DFT results

Compound & Case & Theory & Remark & Nuclear quadrupole coupling constant C_Q of ²H [MHz] & Asymmetry parameter of the nuclear quadrupole interaction \\
\hline
a-InGaZnO4 (low density, 5.24 g/cc) & H atom (of a hydroxyl; nearest O at 0.969 and 2.25 Å; its O has In at 2.18 Å (which has 3 O), In at 2.38 Å (6 O), In at 2.42 Å (5 O)) at interstitial H (charge -1; as a hydroxyl; nearest metals Ga at 2.6 Å, In at 2.7 Å, In at 2.7 Å, In at 2.9 Å and Zn at 3.0 Å) & HSE06 on r²SCAN geometries & such values missed their lab check, which had only other elements; a learned potential made the glass; metals trap two of the electrons, and in HSE06 such forms are almost never as stable as charge +1; includes a lasting rearrangement of the glass & 0.291 & 0.04 \\